formula  case  functional  remark  nuclear quadrupole coupling constant C_Q of ¹⁷O [MHz]
InGaZnO4 in a low-density amorphous state at 5.53 g/cm³  O atom (bonded to 1 In, 1 Ga and 2 Zn; 3.29 Å from the defect) at interstitial H (charge +1; as a hydroxyl; nearest metals Zn at 2.3 Å, Ga at 2.4 Å, Zn at 2.8 Å, Zn at 2.9 Å and Zn at 3.1 Å)  HSE06 on r2SCAN geometries  such values missed their lab check; a learned potential made the glass; the sign means little, as η is near 1  2.81
amorphous multicomponent oxide with In, Ga and Zn cations in a mole ratio of 2:1:1  O atom (bonded to 3 In and 1 Ga at 1.86 to 2.37 Å), non-defective cell, melt-quench realization 4  HSE06 on r2SCAN geometries  such values missed their lab check; a learned potential made the glass; the sign means little, as η is near 1  1.77